Calculated properties

formula & system & method & remark & initial-state Zn 1s binding-energy shift (relative to its element's mean in the defect-free film) [eV] & initial-state Zn 1s binding-energy shift (relative to the same atom without the defect) [eV] \\
\hline
a-InGaZnO₄ model prepared by cooling at 3 K/ps & Zn atom (bonded to 4 O; 2.94 Å from the defect) at interstitial H (charge -1; as a hydroxyl; nearest metals Ga at 2.4 Å, Zn at 2.5 Å, Zn at 2.9 Å, Zn at 2.9 Å and Ga at 3.1 Å) & r2SCAN & not checked against measurements; a learned potential made the glass; metals trap two of the electrons, and in HSE06 such forms are almost never as stable as charge +1; without the cell's charged background, about 0.2 eV higher per unit of positive charge; with the core hole its sign may differ & 0.21 & -0.07 \\